## C15 HfW2, crystal structure from r2SCAN
LAK + Boltzmann transport with a constant relaxation time results
remark: the same calculation in r2SCAN missed its lab check on Hall coefficients for a constant mean free path; the mean Hall coefficient's sign depends on the scattering that is assumed
ordinary weak-field Hall coefficient at 295 K (negative if electron-like): 0.690 ×10⁻¹⁰ m³/C

## the gas-phase dissociative electron attachment e⁻ + TaHCl → TaCl + H⁻
CCSD(T)//ωB97X-D3(BJ) results
remark: not checked against measurements; includes a large, rough spin-orbit shift; a ground state's spin is unsure
thermochemical threshold energy at 0 K: 2.06 eV

## m-ZrO2 (space group P21/c) with substitutional Sc at 3.12% of cation sites and F at 1.56% of anion sites, fully relaxed, single Zr31ScO63F SQS
r2SCAN meta-GGA results
remark: not checked against measurements
calculated band gap (counting any defect levels): 4.18 eV

## the reaction Al(CH3)2Br* → Al(CH3)Br* + CH3* on Al-terminated Al3Ta(110)
RPBE//rev-vdW-DF2 results
remark: this method puts whole depositions too far uphill
reaction energy (each species adsorbed separately): 0.09 eV